Simulation summary

## cubic V4GaS8
GGA-PBEsol results
total magnetic moment per atom: 0.38 μB per atom
expt.: saturation moment per atom 0.062 μB